DFT results

| compound | symmetry | method | remark | net magnetization [μB/atom] |
|---|---|---|---|---|
| tripotassium vanadate (K3VO4) | P2_1/m, monoclinic | r²SCAN | - | 0.00 |
| CaMn4O8 | P-1, triclinic | r2SCAN+U | - | 0.00 |
| caesium dichloroiodide (CsICl2) | Pnnm, orthorhombic | r2SCAN+rVV10 | - | 0.00 |
| MnFeF6 | P-42_1m, tetragonal | r2SCAN+U | - | 0.00 |
| CuPdTi2Se4 | C2/m, monoclinic | r2SCAN+rVV10 | the magnetic order is undecided | 0.11 |
| Ca4Ta2O9 | P3 | r²SCAN | - | 0.00 |
| TiVMo2O6 | R3, rhombohedral | r²SCAN | - | 0.00 |
| K2Mg2Si2O7 | P-31m | r²SCAN | - | 0.00 |
| Na2MnCl6 | P2_1/c, monoclinic | r2SCAN+U | - | 0.33 |
| lithium orthothioborate (Li3BS3) | R3m, rhombohedral | r²SCAN | - | 0.00 |
| In3AlP4 | Pm, monoclinic | HSE | - | 0.00 |
| delafossite CuRhO2 | R-3m, rhombohedral | r2SCAN+rVV10 | - | 0.00 |